HCl* → Cl* + H* on Cl-precovered Ir(111) (6.8 Cl atoms/nm²), surface cell area 1.03 nm²; harmonic transition-state theory on RPBE//rev-vdW-DF2; log10 of the backward rate constant in s⁻¹ (300 °C, per site at unit coverages) 6.5
amorphous In-Ga-Zn-O (In:Ga:Zn = 4:1:1), O atom (bonded to 4 In at 2.06 to 2.27 Å), no defects, quench #2; r2SCAN with semicore states (remark: such values missed their lab check; a learned potential made the glass); quadrupole coupling C_Q of ¹⁷O -1.88 MHz